Computed values

Crystal & Symmetry & Functional & Remark & Magnetic moment per atom [Bohr magnetons per atom] \\
\hline
BaSiN₂ & Cmce & r²SCAN & - & 0.00 \\
francium hydride (FrH) & Pm-3m & r²SCAN+rVV10 & - & 0.00 \\
Sr₃O₂(O₂) & Cm & r²SCAN & - & 0.00 \\
TlNi2RhS4 & Fmm2 & PBEsol & the magnetic order is undecided & 0.00 \\
LuCuSe₂ & P3m1 & HSE06 & - & 0.00 \\
ordered Ba₀.₅Ca₀.₅Cl₄ & P-1 & r²SCAN+rVV10 & - & 0.00 \\
LiMgHg & I4mm & r²SCAN & - & 0.00 \\
Ba₂MgCl₆ & I4/mmm & r²SCAN+rVV10 & - & 0.00 \\
InBi2Te & R-3m & r²SCAN+rVV10 & - & 0.00 \\
sodium bismuth fluoride (NaBiF₄) & P4/mmm & PBE & - & 0.00 \\
Li₃MnOF₃ & P4/nmm & r²SCAN & - & 0.00 \\
Cs₂RbCu₃P₂ & R-3m & r²SCAN & - & 0.00 \\
Li₂Be(CN₂)₂ & Ccce & HSE06 & - & 0.00 \\
HfSn₂S₆ & P-3m1 & r²SCAN+rVV10 & - & 0.00 \\
Y2CO & R-3m & r²SCAN & - & 0.00 \\
Tb₃Te₄Br & Pnma & r²SCAN & 4f moments left out & 0.00 \\
CsCl-type LiMg & - & r²SCAN & - & 0.00 \\
ditellurium iodide (Te₂I) & P4/mmm & r²SCAN+rVV10 & - & 0.00 \\
Rb₂PtZn & P-3m1 & r²SCAN+rVV10 & - & 0.00 \\
NaAlS2 & I4/mcm & r²SCAN+rVV10 & - & 0.00 \\
potassium graphite (KC₈) & Pmmm & r²SCAN & - & 0.00 \\
KSn₂(PO₄)₃ & R-3c & r²SCAN & - & 0.00 \\
K₂TeSe₂ & Pmmn & r²SCAN & - & 0.00 \\
CaBe2Ge2 & I4/mmm & r²SCAN & - & 0.00 \\
LiCa₂IrN₂ & Pmmm & r²SCAN & - & 0.00 \\
PbZr(PO4)2 & I-4m2 & r²SCAN & - & 0.00 \\
RbCd₂Sb₂ & I4/mmm & PBEsol & - & 0.00 \\
SrSbSe₂F & P4/nmm & r²SCAN+rVV10 & - & 0.00 \\
LaNi₅Sb₃ & P4/mmm & r²SCAN & - & 0.00 \\
Tl₃NbMo₂S₆ & P-62m & vdW-DF3-opt2 & - & 0.00 \\
HgBeAl₂Te₅ & P1 & r²SCAN & - & 0.00 \\
BaSrH3 & P3m1 & r²SCAN & - & 0.11 \\